{"compound": "rhombohedral Ti3MgO6", "space_group": "R-3, No. 148", "method": "r2SCAN linear response", "magnon speed by linear response [km/s]": 117.8}
{"compound": "Nb4AlC2", "space_group": "P63/mmc", "system": "(20-21) surface", "method": "PBEsol", "work function [eV]": 4.15}
{"compound": "triclinic Bi4Hg3Sb2", "space_group": "P-1, No. 2", "method": "r2SCAN+rVV10", "energy of formation [eV per atom]": 0.05}
{"compound": "Nb4CoSi", "space_group": "P4/mcc", "system": "(102) surface, no spin", "method": "PBEsol", "work function [eV]": 3.93}
{"compound": "tetragonal ZnAg2GeTe4", "space_group": "I-4, No. 82", "method": "r2SCAN", "bulk modulus [GPa]": 46}
{"compound": "orthorhombic AlYTe3", "space_group": "Ama2, No. 40", "system": "(010) surface plane", "method": "r2SCAN+rVV10", "surface energy [J/m²]": 0.08}
{"compound": "BiCl3", "space_group": "R3m", "method": "r2SCAN+rVV10", "energy of formation [eV per atom]": -1.17, "expt.": "BiCl3 (phase not stated): formation enthalpy -379.1 kJ/mol (298 K)"}
{"compound": "tetragonal spinel Cr2CuO4", "method": "HSE06", "energy of formation [eV per atom]": -1.86, "expt.": "formation enthalpy -1293.3 kJ/mol (tetragonal, 298 K)"}